Within r2SCAN+rVV10, tetragonal O₆ScSr₂Ta (P4/mmm, No. 123) (remark: doubtful: it includes the strain energy of another functional's geometry) is found to have a formation energy of -3.5 eV/atom.
Within PBE, orthorhombic Al₂Ga₄P₃Sb₃ (Pmm2, No. 25) is found to have an energy relative to the P-4m2 order with 44% unlike pairs of -0.123 meV/atom.
monoclinic CdS₂Zn (Cm, No. 8) (+1% axial strain in the [001] direction) was studied in MACE-MPA-0 (machine-learned potential), where its volume equals 23 Å³/atom.
ZrSnSi2O8 (Pm) was studied in rigid-ion Morse (force field) (remark: without LO-TO splitting), where its highest zone-center phonon equals 1055 cm-1.
trigonal AlGa₃P₄ (P3m1, No. 156) (+1% axial strain in the [0001] direction) was studied in PBEsol, where its electron effective mass equals 0.29 m_e.
A two-dimensional (2D) nanosheet of MoSe₃TeW (uniaxial ΔL/L0 = +0.75% along the in-plane direction orthogonal to a shortest lattice vector) was studied in PBEsol, where its hole mass (harmonic mean over directions) equals 0.586 m_e, its energy relative to the unstrained cell equals 0.589 meV/atom and its uniaxial stress, positive in tension equals 0.815 N/m.
monoclinic C₃Ge₃PbSi₅ (Cm, No. 8) was studied in r2SCAN, where its computed band gap equals 0.0 eV.
Within LDA, IrPd3 (P-6m2) is found to have a volume of 14 Å³/atom.